Calculated properties

| crystal | space group | case | functional | remark | result |
|---|---|---|---|---|---|
| HfSi | Pnma | 0.2 at.% excess Hf | r²SCAN + transition-state theory with r²SCAN vibrations | this method missed its lab check on diffusion in compounds; a lower path may exist | local Arrhenius slope at 300 °C, as an activation energy, of the net-transport (not tracer) diffusivity of Si in the b direction 1.17 eV; log10 of the mass-transport (non-tracer) diffusion coefficient of Si along the b axis in cm²/s at 100 °C -19.4; log10 of the mass-transport (non-tracer) diffusion coefficient of Si along the b axis in cm²/s at 300 °C -13.8; log10 of the mass-transport (non-tracer) diffusion coefficient of Si along the b axis in cm²/s at 400 °C -12.3; pre-exponential D0 for net mass transport of Si along [010], non-tracer 0.0003 cm²/s; activation volume for net-transport (non-tracer) diffusion of Si along the b axis 0.42 atomic volumes |
| the reaction CH3OH* + Cl* → CH3O* + HCl* on Mo(321) | - | - | rev-vdW-DF2 | not checked against measurements | reaction energy at infinite separation of the adsorbed species 1.05 eV |
| diamond cubic silicon | - | Ge(Si)-Cu(i) pair, charge +1 | r2SCAN | such values missed their lab check; one k-point can split like atoms by about 0.3 eV; the frozen core may make Si's shifts 10 to 20% too large | mean initial-state Si 2p binding energy shift of 2 atoms at 2.0 Å from the defect centre, relative to the pristine crystal 0.58 eV; mean initial-state Si 2p binding energy shift of 4 atoms at 3.1 Å from the defect centre, relative to the pristine crystal 0.47 eV; initial-state Si 2p core-level binding energy shift relative to the pristine crystal, averaged over 2 atoms at 3.4 Å from the defect center (lower value of 2 inequivalent site types at that distance) 0.33 eV; initial-state Si 2p core-level binding energy shift relative to the pristine crystal, averaged over 2 atoms at 3.4 Å from the defect center (higher value of 2 inequivalent site types at that distance) 0.55 eV; Si 2p EB(defective) − EB(pristine) in the initial-state picture for an atom 4.1 Å from the defect centre 0.49 eV; mean initial-state Si 2p binding energy shift of 3 atoms at 4.9 Å from the defect centre, relative to the pristine crystal 0.21 eV |
| S-Al2CuMg | - | r2SCAN structure, axes a < c < b | LAK | - | product of bulk resistivity and electron mean free path for current along a, with constant mean free path 11.2 ×10⁻¹⁶ Ω m²; ρλ along the b axis at constant λ 16.3 ×10⁻¹⁶ Ω m²; product of bulk resistivity and electron mean free path for current along c, with constant mean free path 10.4 ×10⁻¹⁶ Ω m²; ρ·λ (constant-MFP model, with ρ taken as 3/Tr σ) 12.2 ×10⁻¹⁶ Ω m² |